Simulation summary

Within PBEsol on r2SCAN geometries, the model's 23 O atoms bonded to four Zr in the amorphous ZrO2 in a stack of amorphous ZrO2 MIM capacitor with Pt(111) electrodes (remark: atoms' shifts narrowly missed their lab check; one small model of the interface; the shift's zero is unsure by a few tenths of an eV) is found to have a mean initial-state O 1s binding-energy shift (relative to the mean line 3 to 5.5 Å from the metal in the amorphous ZrO2) of 0.01 eV, a lowest initial-state O 1s binding-energy shift (relative to the mean line 3 to 5.5 Å from the metal in the amorphous ZrO2) of -0.43 eV and a highest initial-state O 1s binding-energy shift (relative to the mean line 3 to 5.5 Å from the metal in the amorphous ZrO2) of 0.63 eV. The 13 non-hydroxyl O atoms (those within 4 Å of the defect) at interstitial H (charge +1; as a hydroxyl; nearest metals Zn at 2.3 Å, Ga at 2.6 Å, Ga at 2.7 Å, In at 2.9 Å and Zn at 2.9 Å) in amorphous In-Ga-Zn oxide (In:Ga:Zn = 1:1:4) was studied in r2SCAN meta-GGA (remark: not checked against measurements; a learned potential made the glass; without the cell's charged background, about 0.2 eV higher per unit of positive charge), where its mean initial-state O 1s binding-energy shift (relative to the same atoms without the defect) equals 0.10 eV. Within r2SCAN meta-GGA, the 11 O atoms (those within 4 Å of the defect) at an O vacancy (charge 0; the missing O was bonded to 1 In and 3 Zn; nearest metals Zn at 1.7 Å, Zn at 1.8 Å, In at 2.2 Å, Zn at 2.7 Å and In at 3.0 Å) in amorphous In-Zn oxide (In:Zn = 1:2) (remark: not checked against measurements; a learned potential made the glass; it may ionize in a larger cell; includes a lasting rearrangement of the glass) is found to have a mean initial-state O 1s binding-energy shift (relative to the same atoms without the defect) of -0.08 eV. Within r2SCAN meta-GGA, the 13 O atoms (those within 4 Å of the defect) at an O vacancy holding one H (charge -1; as H on metal; the missing O was bonded to 4 Zn; nearest metals Zn at 1.6 Å, Zn at 1.8 Å, Zn at 2.1 Å, Zn at 2.3 Å and Zn at 3.1 Å) in a-GaZnO (Ga:Zn = 1:5) (remark: not checked against measurements; a learned potential made the glass; it may ionize in a larger cell; metals trap two of the electrons, and in HSE06 such forms are almost never as stable as charge +1; without the cell's charged background, about 0.2 eV higher per unit of positive charge) is found to have a mean initial-state O 1s binding-energy shift (relative to the same atoms without the defect) of -0.17 eV. Within r2SCAN meta-GGA, the 13 O atoms (those within 4 Å of the defect) at an O vacancy holding one H (charge -1; as H on metal; the missing O was bonded to 2 In and 2 Ga; nearest metals Ga at 1.9 Å, In at 2.1 Å, In at 2.2 Å, Ga at 2.3 Å and Ga at 3.6 Å) in a-InGaO (In:Ga = 1:1) (remark: not checked against measurements; a learned potential made the glass; metals trap two of the electrons, and in HSE06 such forms are almost never as stable as charge +1; without the cell's charged background, about 0.2 eV higher per unit of positive charge) is found to have a mean initial-state O 1s binding-energy shift (relative to the same atoms without the defect) of -0.02 eV. The 10 non-hydroxyl O atoms (those within 4 Å of the defect) at interstitial H (charge -1; as a hydroxyl; nearest metals Zn at 2.7 Å, In at 2.7 Å, In at 3.1 Å, Zn at 3.2 Å and Ga at 3.3 Å) in amorphous In-Ga-Zn-O (In:Ga:Zn = 1:4:1) was studied in r2SCAN meta-GGA (remark: not checked against measurements; a learned potential made the glass; metals trap two of the electrons, and in HSE06 such forms are almost never as stable as charge +1; without the cell's charged background, about 0.2 eV higher per unit of positive charge), where its mean initial-state O 1s binding-energy shift (relative to the same atoms without the defect) equals 0.06 eV. Within r2SCAN meta-GGA, the 28 O atoms (those within 4 Å of the defect) at an O vacancy with two H 3.9 and 4.1 Å away (charge 0; as two H on metals; the missing O was bonded to 3 Ga; the metals nearest to the vacant site are Ga at 2.1 Å, Ga at 2.1 Å, Ga at 2.8 Å, Ga at 2.9 Å and Ga at 2.9 Å) in amorphous In-Ga oxide (In:Ga = 1:5) (remark: not checked against measurements; a learned potential made the glass; includes a lasting rearrangement of the glass) is found to have a mean initial-state O 1s binding-energy shift (relative to the same atoms without the defect) of -0.11 eV. The 10 non-hydroxyl O atoms (those within 4 Å of the defect) at interstitial H (charge -1; as a hydroxyl; nearest metals Zn at 2.4 Å, Zn at 2.4 Å, Zn at 2.4 Å, Zn at 2.6 Å and Zn at 2.7 Å) in a-InZnO (In:Zn = 1:5) was studied in r2SCAN meta-GGA (remark: not checked against measurements; a learned potential made the glass; metals trap two of the electrons, and in HSE06 such forms are almost never as stable as charge +1; includes a lasting rearrangement of the glass; without the cell's charged background, about 0.2 eV higher per unit of positive charge), where its mean initial-state O 1s binding-energy shift (relative to the same atoms without the defect) equals 0.02 eV.